DFT results

With OFR2, we obtain for Br substituting for S in Cd2Hg2SSe3 [Pm] (1 in 4) a calculated E_LUMO − E_HOMO of 0.000 eV.

Calculations on Ga2BiSb [P-4m2] with SOGGA11-X yield a calculated VBM–CBM gap of 0.41 eV.

With DFT-LDA, we obtain for the (111) facet of Sc2CrH6 [Fm-3m] (film thickness 15.0 Å) an IP of 3.41 eV.

Calculations on Ba2MgBi2 [Cmc21] with r²SCAN+SOC (remark: doubtful: it includes the strain energy of another functional's geometry) yield a ΔH_f of -1.00 eV/atom.

With BEEF-vdW, we obtain for the (110) facet of AgSn4Se5 [I4/m] (film thickness 19.6 Å) (remark: doubtful: it includes the strain energy of another functional's geometry) a surface energy σ of 0.31 J m-2.

Calculations on Br replacing Se in Mg4SeTe3 [R3m] (1/4 substitution) with MACE-MPA-0 (machine-learned potential) yield a substitution energy E_sub of 0.50 eV.

Calculations on A15 V3Pt [Pm-3n] with DFT-LDA yield a DOS within ~0.4 eV of E_F of 1.248 states/eV per atom.

Calculations on Hf5In [P4/mmm] with vdW-DF3-opt2 yield a DOS within ~0.4 eV of E_F of 1.108 states/eV per atom.

With r2SCAN meta-GGA, we obtain for Na2BaSiSe4 [I-42m] a calculated minimum direct band gap of 2.669 eV.

Calculations on a neutral missing O atom in LiTiNO [Pmmn] (32-atom host supercell) with r2SCAN meta-GGA (remark: doubtful: the moment doesn't fit the electron count, so bands are partly filled on this k-mesh) yield a calculated maximum bandgap in the neighbourhood of the Fermi energy of 1.042 eV and a calculated E_LUMO − E_HOMO of 0.000 eV.

Calculations on the (110) facet of Sc2AgGa [P4/mmm] (film thickness 9.3 Å) with DFT-LDA (remark: doubtful: it includes the strain energy of another functional's geometry) yield a surface energy σ of 1.43 J m-2.

Calculations on a sheet of GaSF [Pnnm] (3 layers) with r²SCAN+D3(BJ) yield a CBM depth below vacuum of 4.76 eV.

Calculations on the (001) facet of MoCoNi2 [Cmcm] (film thickness 6.2 Å) with GGA-PBEsol yield a surface energy σ of 2.61 J m-2.

With GGA-PBEsol, we obtain for Ta3PdPt2 [P4/mmm] a calculated VBM–CBM gap of 0.00 eV.

With r2SCAN meta-GGA, we obtain for Y8Co3CuS4 [Cm] a ΔH_f of -1.20 eV/atom.

With r2SCAN meta-GGA, we obtain for the (010) facet of MgCd3Te4 [Cm] (film thickness 9.2 Å) a calculated VBM–CBM gap of 2.32 eV.

With AM05, we obtain for Y replacing Cr in C40 CrSi2 [P6222] (1/9 substitution) (remark: doubtful: the moment doesn't fit the electron count, so bands are partly filled on this k-mesh) a calculated E_LUMO − E_HOMO of 0.000 eV.

Calculations on B3PAsSb [Cm] with GGA-PBEsol yield a min. optical phonon freq. at Γ (imag. as negative) of 145.9 cm^-1.

Calculations on Eu replacing Sr in Sr2Mg5In3 [C222] (1/6 substitution) with r2SCAN meta-GGA yield a DOS within ~0.4 eV of E_F of 0.574 states/eV per atom, a spin polarization near the Fermi level of 24.90 %, a net μ_spin per cell of 7.189 μB and a highest spin magnetic moment among all atomic sites of 7.016 μB.

With r2SCAN meta-GGA, we obtain for a neutral Ga vacancy (3-fold site) in Sr2Au3Ga6 [P31m] (33-atom cell) a DOS within ~0.4 eV of E_F of 0.379 states/eV per atom.

Calculations on a neutral Zn-on-In antisite in ZnIn2Se4 [P-42m] (28-atom cell, from the pure elements) with r²SCAN+D3(BJ)-ATM yield a formation enthalpy of 1.17 eV.

With HSE06 hybrid DFT, we obtain for Nb replacing Zr (site 3 of 3) in HfZr5In6 [Immm] (1/15 substitution) a DOS within ~0.4 eV of E_F of 0.474 states/eV per atom.

With r2SCAN meta-GGA, we obtain for W replacing Sn in pyrite-type SnO2 (1/8 substitution) an a-axis lattice constant of 5.119 angstrom, an average bond length at the dopant site (6 nearest neighbors) of 2.020 angstrom and an atomic volume change ΔΩ/Ω_0 of 0.576 %.

Calculations on neutral He in an interstitial position in MgTe [Imm2] (32-atom simulation cell, +0.5% equibiaxial strain parallel to (110)) with LAK yield a calculated maximum bandgap in the neighbourhood of the Fermi energy of 3.330 eV and a calculated E_LUMO − E_HOMO of 3.330 eV. Experiment gives undoped MgTe (phase not stated) a band gap of 3.6 eV.